Computed values

Within r2SCAN+rVV10, BN (P63/mmc) (layered hexagonal structure, in shear on (10-10) along [-12-10], other stresses relaxed) (remark: past the first instability in r2SCAN+rVV10) is found to have a gap between the layers (at 3.5% shear strain) of 3.262 Å, a gap between the layers (at 7% shear strain) of 3.258 Å, a gap between the layers (at 10.5% shear strain) of 3.248 Å, a gap between the layers (at 14% shear strain) of 3.240 Å, a gap between the layers (at 17.5% shear strain) of 3.231 Å and a gap between the layers (at 21% shear strain) of 3.218 Å.